Calculated properties

When a (101) slab of Pd<sub>5</sub>InSe [#123] (Pd termination above Pd and Pd) is calculated with r²SCAN, the work function φ is 4.23 eV. When the (100) surface of BaCu2Ge2O7 [Pnma] (ending in O over BaGe2, 2 O and 4 O, from the bulk band edges) is calculated with r²SCAN, the electron affinity χ is 3.43 eV.